First-principles data

Within r2SCAN, HfNbNO₃ (P2₁) (-1.5% equibiaxial strain in (001), other strain components zero) (remark: doubtful) is found to have an effective mass of electrons of 2.11 m₀.
Within r2SCAN, AlB3N3P (Imm2) is found to have an effective mass of electrons of 0.53 m₀.
CdZn5S5Se (P3m1) was studied in SCAN, where its effective mass of electrons equals 0.17 m₀.
Within PBE, indium gallium aluminum nitride (InGa₃AlN₅) (R3m) is found to have an effective mass of electrons of 0.13 m₀.
LaSbIn2O6 (R32) was studied in PBEsol, where its effective mass of electrons equals 0.62 m₀.
Within PBE, Cs₂S₃ (dicesium trisulfide) (Cmc2₁) (shear strain of +5.4% between the [010] and [001] directions) is found to have an effective mass of electrons of 0.71 m₀.
Pb2SnTiO6 (Pmm2) was studied in PBE, where its effective mass of electrons equals 0.81 m₀.
Within PBEsol, 21R-SiC (R3m) (+1.6% biaxial strain in the (0001) plane) is found to have an effective mass of electrons of 0.42 m₀. When unstrained SiC (alpha, wurtzite, P63mc) is measured, the electron mass is 0.6 m_e (300 K).
Within PBEsol, NaInI₂O₆ (Pc) ((001)-plane biaxial strain: +0.75%) (remark: doubtful) is found to have an effective mass of electrons of 0.89 m₀.
Within r2SCAN, potassium lithium lutetium chloride (K₂LiLuCl₆) (R3̄m) is found to have an effective mass of electrons of 0.71 m₀.
Mo2SSe3 (P3m1) (+3% shear strain between [1-100] and [11-20]) was studied in GFN1-xTB (tight binding), where its effective mass of electrons equals 0.93 m₀.
Within GFN1-xTB (tight binding), B5P3As2 (R3m) (+3% biaxial strain in the (0001) plane) is found to have an effective mass of electrons of 0.46 m₀.